| crystal | symmetry | case | theory | result | measured |
|---|---|---|---|---|---|
| ZnGeN2 | R3m | at 6 GPa | DFT-PBEsol | a-axis lattice constant 3.151 Å; c 15.59 Å; crystal density 6.170 g/cm³; mean nearest-neighbour (NN) spacing 1.864 Å; minimum first-shell distance around Zn 1.935 Å; maximum distance from Zn to its first-shell neighbors 2.041 Å | - |
| B2 RuTi | - | at 2.5 GPa | DFT-PBEsol | a-axis lattice constant 3.034 Å; crystal density 8.856 g/cm³; mean nearest-neighbour (NN) spacing 2.627 Å; minimum first-shell distance around Ti 2.627 Å; maximum distance from Ti to its first-shell neighbors 2.627 Å; volumetric strain -1.046 % | RuTi (CsCl type, Pm-3m) at ambient pressure: a = 3.06 Å |
| ordered GeS₀.₅Se₀.₅ | Pmc2₁ | - | rev-vdW-DF2 | a-axis lattice constant 3.786 Å; lattice parameter b 4.358 Å; c 10.82 Å; crystal density 4.766 g/cm³; mean nearest-neighbour (NN) spacing 2.486 Å | - |
| Ni₃Co₄Mn | P-4m2 | - | DFT-PBEsol | a-axis lattice constant 3.506 Å; c 6.911 Å; crystal density 9.121 g/cm³; mean nearest-neighbour (NN) spacing 2.434 Å | - |
| Ni₆Fe₃BaP₅ | P6₃/mmc | - | DFT-PBE | a-axis lattice constant 6.732 Å; c 10.05 Å | - |
| HfWO5 | I4mm | at 1.5 GPa | DFT-PBE | a-axis lattice constant 5.323 Å; c 9.602 Å; crystal density 5.400 g/cm³; mean nearest-neighbour (NN) spacing 1.874 Å; minimum first-shell distance around O 1.821 Å; maximum distance from O to its first-shell neighbors 2.021 Å | - |
| CaPt2Al9 | P6/mmm | - | DFT-PBE | a-axis lattice constant 8.212 Å; c 3.933 Å; crystal density 4.865 g/cm³; mean nearest-neighbour (NN) spacing 2.635 Å; minimum first-shell distance around Ca 3.478 Å; maximum distance from Ca to its first-shell neighbors 3.478 Å | - |
| InGa3Se3S | P3m1 | +4.5% uniaxial strain along [1-100] | PBE+D3(BJ) | a-axis lattice constant 3.908 Å; c 15.74 Å; crystal density 4.862 g/cm³; mean nearest-neighbour (NN) spacing 2.490 Å; minimum first-shell distance around S 2.407 Å; maximum distance from S to its first-shell neighbors 2.468 Å | - |
| PtNi3Si4 | Pm | +2.4% biaxial strain in the (010) plane | DFT-PBE | a-axis lattice constant 5.415 Å; lattice parameter b 3.317 Å; c 5.904 Å; crystal density 7.571 g/cm³; mean nearest-neighbour (NN) spacing 2.338 Å; minimum first-shell distance around Ni 2.282 Å | - |
| CrSrBa₂O₅ | I4/mcm | - | PBE+U | a-axis lattice constant 7.241 Å; c 11.77 Å | - |
| ordered Ge₀.₅Si₂.₅N₄ | I-4 | at 12 GPa | DFT-PBEsol | a-axis lattice constant 6.406 Å; c 6.452 Å; crystal density 4.078 g/cm³; mean nearest-neighbour (NN) spacing 1.727 Å; minimum first-shell distance around Ge 1.809 Å; maximum distance from Ge to its first-shell neighbors 1.809 Å | - |
| SnNbS₂Se₂ | P2/m | - | PBE+D3(BJ) | a-axis lattice constant 5.781 Å; lattice parameter b 3.581 Å; c 6.535 Å; crystal density 5.324 g/cm³; mean nearest-neighbour (NN) spacing 2.535 Å; lattice parameter β (conventional cell) 90.31 degrees | - |